Calculated properties

formula	case	method	remark	net Ru deposition per ALD cycle at 100 °C [atoms/nm²]	net Ru deposition per ALD cycle at 200 °C [atoms/nm²]	net Ru deposition per ALD cycle at 300 °C [atoms/nm²]	net Ru deposition per ALD cycle at 400 °C [atoms/nm²]
thermal ALD of Ru on Ru(10-11) from Ru(cymene)(chd), then O3, then H2	doses: 10 Pa for 2 s then 100 Pa for 10 s then 100 Pa for 10 s, with 5 s purges, chd: 1,3-cyclohexadiene, cymene: p-cymene	a mean-field microkinetic model on rev-vdW-DF2 (worse than guessing on published processes)	this model missed its lab check; the model has no sink for the precursor's carbon, so any that stays limits growth; saturation is unsure, as dense layers rebuild the surface; self-limited growth	0.69	0.86	1.0	0.84